Calculated properties

| Formula | System | Theory | Remark | ⁷¹Ga QCC (C_Q) [MHz] |
|---|---|---|---|---|
| amorphous InGaZnO4 of low density (5.53 g/cm³) | Ga atom (bonded to 4 O at 1.80 to 1.87 Å), defect-free, quenched sample 4 | LAK on r2SCAN geometries | such values missed their lab check; a learned potential made the glass; the sign means little, as η is near 1 | -17.6 |